Computed values

GAM run on Ni2AuCuSn4(10-10) surface [P-3m1, no. 164], film 3.5 angstroms in thickness (remark: doubtful: it includes the strain energy of another functional's geometry) finished: surface energy per unit area = 0.57 J/m^2
PET-OMat-S+D3(BJ) (machine-learned potential) run on ordered Cd0.5Hg0.5S0.5Se0.5(11-20) surface [P3m1, no. 156], film 4.2 angstroms in thickness finished: surface energy per unit area = 0.33 J/m^2
HSE run on NiBi4(100) surface [P4/nbm, no. 125], film 6.5 angstroms in thickness (remark: doubtful: it includes the strain energy of another functional's geometry) finished: surface energy per unit area = 0.33 J/m^2
r²SCAN run on BaHOBr(010) surface [Pnma, no. 62], film 6.5 angstroms in thickness finished: surface energy per unit area = 0.39 J/m^2
r2SCAN+SOC run on ordered Ba0.5Sr0.5PtGa(11-20) surface [P-3m1, no. 164], film 6.5 angstroms in thickness (remark: doubtful: it includes the strain energy of another functional's geometry) finished: surface energy per unit area = 0.89 J/m^2
PET-MAD-S 1.6 (machine-learned potential) run on MgRuGa(100) surface [Amm2, no. 38], film 10.5 angstroms in thickness finished: surface energy per unit area = 1.47 J/m^2
DFT-LDA run on V11Co(001) surface [Immm, no. 71], film 6.1 angstroms in thickness (remark: doubtful: it includes the strain energy of another functional's geometry) finished: surface energy per unit area = 3.22 J/m^2
DFT-LDA run on FeCoNi3(110) surface [I4mm, no. 107], film 3.5 angstroms in thickness (remark: doubtful: it includes the strain energy of another functional's geometry) finished: surface energy per unit area = 3.30 J/m^2
HSE run on RbAgO2(100) surface [C2/c, no. 15], film 9.8 angstroms in thickness finished: surface energy per unit area = 0.46 J/m^2
r²SCAN run on Hf2NiZnN(100) surface [P4/nmm, no. 129], film 13.6 angstroms in thickness finished: surface energy per unit area = 1.72 J/m^2
GGA-PBEsol run on Cs2PbCl2Br2 [I4/mmm], (100) surface, 14.0 Å film finished: surface energy per unit area = 0.11 J/m^2
HSE run on LaRhBN(001) surface [P4/nmm, no. 129], film 14.9 angstroms in thickness (remark: doubtful: it includes the strain energy of another functional's geometry) finished: surface energy per unit area = 0.98 J/m^2
r²SCAN run on In2ZrCl6(001) surface [C2/m, no. 12], film 22.9 angstroms in thickness (remark: doubtful: it includes the strain energy of another functional's geometry) finished: surface energy per unit area = 0.04 J/m^2
r²SCAN run on CoCr2Se4(110) surface [C2/m, no. 12], film 10.2 angstroms in thickness finished: surface energy per unit area = 0.75 J/m^2
PET-MAD-S 1.6 (machine-learned potential) run on Pd4Al [P213], (001) surface, 13.2 Å film finished: surface energy per unit area = 1.71 J/m^2
r²SCAN run on Sc4Pd2NiZn(11-20) surface [R-3m, no. 166], film 11.5 angstroms in thickness finished: surface energy per unit area = 1.31 J/m^2